DFT results

* BaPb5 (space group P6/mmm, No. 191): r²SCAN mean density of states in a window of roughly ±0.2 eV centred on EF 0.462 states/eV per atom
* MoPd4 (space group I4/m, No. 87), under biaxial strain of +3% in the (001) plane, other dimensions fixed: GGA-PBEsol mean density of states in a window of roughly ±0.2 eV centred on EF 0.852 states/eV per atom, energy relative to the unstrained structure 36.41 meV atom⁻¹, average in-plane stress (tensile positive) 12.42 GPa
* SrPt2PbGe (space group P4/nmm, No. 129): LDA mean density of states in a window of roughly ±0.2 eV centred on EF 0.507 states/eV per atom
* Zr2Nb2Ge3 (space group C2/m, No. 12), (001) in-plane biaxial strain of +0.75%: BEEF-vdW mean density of states in a window of roughly ±0.2 eV centred on EF 0.448 states/eV per atom
* Y4PdAu2Zn (space group R-3m), +2% uniaxial strain along [11-20]: r²SCAN mean density of states in a window of roughly ±0.2 eV centred on EF 0.538 states/eV per atom, energy relative to the unstrained structure 2.524 meV atom⁻¹, uniaxial stress (tension positive) 1.797 GPa
* UAl2 (space group Fd-3m), +1% uniaxial strain along [001]: TM mean density of states in a window of roughly ±0.2 eV centred on EF 1.645 states/eV per atom, spin polarization around the Fermi energy 40.91 %, maximum spin magnetic moment on a single atom 2.251 μ_B, energy relative to the unstrained structure 1.126 meV atom⁻¹, uniaxial stress (tension positive) 1.962 GPa
* MgPdGa (space group I4mm, No. 107): GGA-PBEsol mean density of states in a window of roughly ±0.2 eV centred on EF 0.281 states/eV per atom, Fermi velocity averaged over the Fermi surface 8.534 10⁵ m/s, Voigt–Reuss–Hill shear modulus 41.41 GPa, VRH Young's modulus 108.3 GPa, c11 131.0 GPa, c12 103.9 GPa
* Lu2AsTe (space group P6_3/mmc, No. 194): HSE mean density of states in a window of roughly ±0.2 eV centred on EF 0.360 states/eV per atom
* TiCo5 (space group F-43m, No. 216), lattice parameters set to HfCo5 values: LAK (remark: doubtful) mean density of states in a window of roughly ±0.2 eV centred on EF 0.986 states/eV per atom, spin polarization around the Fermi energy -42.05 %, maximum spin magnetic moment on a single atom 2.051 μ_B
* Co2Pd2Cu3 (space group Imm2), -1% uniaxial strain along [100]: GGA-PBEsol mean density of states in a window of roughly ±0.2 eV centred on EF 1.027 states/eV per atom, spin polarization around the Fermi energy -70.39 %, maximum spin magnetic moment on a single atom 1.826 μ_B, energy relative to the unstrained structure 0.810 meV atom⁻¹, uniaxial stress (tension positive) -2.160 GPa
* Hf3SSeTe4 (space group P3m1, No. 156), under 8 GPa pressure: LDA mean density of states in a window of roughly ±0.2 eV centred on EF 0.300 states/eV per atom
* LuFeSi (space group P4/nmm, No. 129): HISS mean density of states in a window of roughly ±0.2 eV centred on EF 0.476 states/eV per atom
* GaAlNBi (space group Pmn2_1, No. 31): LDA mean density of states in a window of roughly ±0.2 eV centred on EF 0.301 states/eV per atom
* ScTaFeGe2 (space group C2/m, No. 12), lattice parameters set to ScZrFeGe2 values: r2SCAN+rVV10 mean density of states in a window of roughly ±0.2 eV centred on EF 0.453 states/eV per atom
* TlAlPAs (space group I4_1md, No. 109): LDA mean density of states in a window of roughly ±0.2 eV centred on EF 0.412 states/eV per atom
* Au5NiSb (space group P4/mmm): HSE mean density of states in a window of roughly ±0.2 eV centred on EF 0.430 states/eV per atom, Voigt–Reuss–Hill shear modulus 25.86 GPa, VRH Young's modulus 72.22 GPa, c11 139.5 GPa, c12 101.7 GPa, c13 104.9 GPa
* MoPt (space group Pmma): HSE mean density of states in a window of roughly ±0.2 eV centred on EF 0.419 states/eV per atom, Fermi velocity averaged over the Fermi surface 5.556 10⁵ m/s
* A15 niobium-tin, [001] axis strained by +2.4%, remaining dimensions unchanged: r²SCAN mean density of states in a window of roughly ±0.2 eV centred on EF 1.219 states/eV per atom, energy relative to the unstrained structure 4.877 meV atom⁻¹, uniaxial stress (tension positive) 4.734 GPa
* ScHf2VC4 (space group P2/m, No. 10), (010) in-plane biaxial strain of -1.5%: GGA-PBEsol mean density of states in a window of roughly ±0.2 eV centred on EF 0.193 states/eV per atom, energy relative to the unstrained structure 8.795 meV atom⁻¹, average in-plane stress (tensile positive) -8.477 GPa
* ScRuZn5 (space group P4/mmm, No. 123), (001) in-plane biaxial strain of -2.4%: HSE mean density of states in a window of roughly ±0.2 eV centred on EF 0.496 states/eV per atom, energy relative to the unstrained structure 4.504 meV atom⁻¹, average in-plane stress (tensile positive) -1.637 GPa
* ZrTi5Ga2O2 (space group Amm2, No. 38): r²SCAN mean density of states in a window of roughly ±0.2 eV centred on EF 0.603 states/eV per atom
* CdGeTe (space group P3m1): LDA mean density of states in a window of roughly ±0.2 eV centred on EF 0.363 states/eV per atom, Fermi velocity averaged over the Fermi surface 7.691 10⁵ m/s
* Au2InSn (space group P4/mmm, No. 123), lattice parameters set to Au2AgSn values: LDA mean density of states in a window of roughly ±0.2 eV centred on EF 0.395 states/eV per atom
* ScTi2MnO6 (space group R3, No. 146): MS0 mean density of states in a window of roughly ±0.2 eV centred on EF 0.416 states/eV per atom, spin polarization around the Fermi energy 99.53 %, maximum spin magnetic moment on a single atom 4.503 μ_B